elementary step Ru(C2H5)Cp(CO)2* → Ru(C2H4)Cp(CO)2* + H* on the Ru(10-15) surface precovered with 8.9 NH species per nm², 1.69 nm² surface supercell | harmonic transition-state theory on rev-vdW-DF2 (remark: this method missed its lab check on clean surfaces' barriers; may be too fast, as any rise to the separated fragments isn't counted) | log10 of the forward rate constant in s⁻¹ (200 °C) 5.6 | log10 of the forward rate constant in s⁻¹ (300 °C) 6.8 | log10 of the forward rate constant in s⁻¹ (400 °C) 7.6 | log10 of the reaction probability per collision from the gas (300 °C, if the layer doesn't block it) -0.1